Simulation summary

Al [Fm$\bar{3}$m], brittle cleavage along a (111) sheet of Mg solutes occupying Al lattice sites, Γ_Mg = 3.63 nm⁻² (1 per 4 primitive 2D cells), cell charge q = 0, cleaved between atomic planes spaced by 2.30 Å by r²SCAN+rVV10 on r²SCAN geometries (remark: not checked against measurements) -> change in the rigid work of separation per Mg atom (from the pure crystal's) -0.25 eV, peak traction (in rigid separation, estimated at r2SCAN's peak opening) 12.8 GPa, relative change in the peak traction (from the pure crystal's, estimated at r2SCAN's peak opening) -8.2 %
Co [P6$_3$/mmc], brittle cleavage along a (0001) sheet of Mg solutes occupying Co lattice sites, Γ_Mg = 4.78 nm⁻² (1 per 4 primitive 2D cells), cell charge q = 0, cleaved between atomic planes spaced by 1.98 Å by r²SCAN+rVV10 on rescaled PBEsol geometries (remark: not checked against measurements) -> change in the rigid work of separation per Mg atom (from the pure crystal's) -0.73 eV, peak traction (in rigid separation, estimated at PBEsol's peak opening) 32.6 GPa, relative change in the peak traction (from the pure crystal's, estimated at PBEsol's peak opening) -11.5 %